{"formula": "film of Rb₂S₅(001) on PbSe(100)", "xc": "r²SCAN+rVV10", "work of separation (WoS) [J/m^2]": 0.32, "shortest film–substrate distance [Å]": 3.08, "interface dipole potential [eV]": -0.55}
{"formula": "film of MnSb(101̄0) on Ti₉Se₂(010)", "xc": "r²SCAN+rVV10", "work of separation (WoS) [J/m^2]": 1.77, "shortest film–substrate distance [Å]": 2.62}